LaCo2Ge (R-3m, rhombohedral) | vdW-DF (remark: doubtful: it includes the strain energy of another functional's geometry) | ΔE_f -0.2 eV per atom
Zr, film, in (0001) orientation,, thickness ~8 Å, Nb replacing the outermost Zr atoms | revPBE | electronic DOS in a window of about ±0.2 eV centered on the Fermi energy 1.539 states/eV per atom